Simulation summary

binary-encounter-Bethe (BEB) theory on Hartree-Fock orbitals with an ωB97M-V threshold run on gaseous CH3CHF, name: 1-fluoroethyl radical (remark: not checked against measurements) finished: electron-impact ionization rate coefficient (Maxwellian electrons, kT = 2 eV) = 1.5e-16 m³/s, electron-impact ionization rate coefficient (Maxwellian electrons, kT = 3 eV) = 9.6e-16 m³/s, electron-impact ionization rate coefficient (Maxwellian electrons, kT = 5 eV) = 5.9e-15 m³/s, electron-impact ionization rate coefficient (Maxwellian electrons, kT = 10 eV) = 3.3e-14 m³/s
B2GP-PLYP-D3(BJ)//ωB97X-D3(BJ) run on gas-phase dissociative ionization e⁻ + Zr(iPr)Cl3 → ZrCl3⁺ + iPr + 2 e⁻ (remark: not checked against measurements) finished: thermochemical threshold energy at 0 K = 10.57 eV
rev-vdW-DF2 run on Al* on Al/Ru-terminated RuAl(110), 1.01 nm² cell (remark: not checked against measurements) finished: mean formation energy per adsorbate (1.0 per nm², against Al(s)) = -0.88 eV, mean formation energy per adsorbate (3.9 per nm², against Al(s)) = -0.93 eV, mean formation energy per adsorbate (5.9 per nm², against Al(s)) = -0.93 eV, mean formation energy per adsorbate (7.9 per nm², against Al(s)) = -0.95 eV, mean formation energy per adsorbate (8.9 per nm², against Al(s)) = -0.88 eV, mean formation energy per adsorbate (9.9 per nm², against Al(s)) = -0.84 eV
PBEsol run on polar orthorhombic (Pca21) ZrO2 with Fe on 12.5% of the cation sites and compensating vacancies on 3.12% of the O sites, stress-free, one quasi-random Zr28Fe4O62 cell, single domain, axis 1 the long one and 3 along the polarization as counted from fluorite (remark: not checked against measurements) finished: elastic constant C44 = 63 GPa, elastic constant C55 = 50 GPa, elastic constant C66 = 77 GPa
HSE06 run on HfZrO4 [P-1], S on O's site, an ordered alloy, on the 2i site with 1 Hf + 2 Zr + 1 O neighbours at a mean 2.20 Å (remark: the host's gap may be too narrow) finished: transition level above valence band (+4/+2) = 1.57 eV, transition level below conduction band (+4/+2) = 3.88 eV, transition level above valence band (+2/0) = 2.11 eV, transition level below conduction band (+2/0) = 3.34 eV
r2SCAN molecular dynamics run on bare (111) face of Cu, one impact of a neutral 5 eV F atom, incident along the normal, aimed at a point 0.1 Å from the highest Cu atom, on a line that passes 0.10 Å from Cu at the top and 1.36 Å from Cu 2.1 Å below the top, slab at 0 K (remark: the total energy wasn't well conserved; one trajectory, not a mean) finished: greatest recoil energy of any of the slab's Cu atoms = 5.02 eV
HSE06 on r2SCAN+rVV10 geometries run on monoclinic (P21/c) HfO2 with Sc on 6.25% of the cation sites and compensating vacancies on 1.56% of the O sites, clamped to the polar phase's (111) plane at -3% biaxial strain, in its own lowest orientation, one quasi-random Hf30Sc2O63 cell (remark: not checked against measurements; the monoclinic phase is strongly distorted) finished: calculated band gap (counting any defect levels) = 5.42 eV
HSE06 run on CaRhIn [Pnma, orthorhombic], r2SCAN structure, axes b < a < c finished: product ρλ of resistivity and mean free path (constant mean free path, along a) = 16.6 ×10⁻¹⁶ Ω m², product ρλ of resistivity and mean free path (constant mean free path, along b) = 12.5 ×10⁻¹⁶ Ω m², product ρλ of resistivity and mean free path (constant mean free path, along c) = 16.1 ×10⁻¹⁶ Ω m², product ρλ of resistivity and mean free path (constant mean free path, from the conductivity's mean over directions) = 14.8 ×10⁻¹⁶ Ω m²